{"compound": "H4SnP2F2", "space_group": "C2/m", "system": "-3% biaxial strain in the (001) plane, other dimensions held", "method": "rVV10", "ΔE vs. the undeformed cell [meV per atom]": 7.139, "⟨σ_∥⟩ (tension positive) [GPa]": -2.865}
{"compound": "SrCaNBr", "space_group": "R-3m", "method": "DFT-PBEsol", "incompressibility [GPa]": 55}
{"compound": "Al6As5Sb", "space_group": "P-4m2", "method": "DFT (LDA)", "remark": "doubtful: it includes the strain energy of another functional's geometry", "formation energy per atom [eV per atom]": -0.39}
{"compound": "Na2GaI3", "space_group": "Immm", "method": "TASK", "remark": "doubtful", "electron effective mass m* [m₀]": 0.35}